DFT results

MnP-type ZrTe (100), 3.7 Å thick layer
functional: DFT (PBE)
electronic density of states near the Fermi level (within about 0.2 eV): 1.784 states/eV per atom

GaAl2PAs2 (No. 156), neutral aluminum antisite on the gallium site, 24-atom cell, chemical potentials of the pure elements
functional: PET-OMat-S (machine-learned potential)
energy of formation: -0.30 eV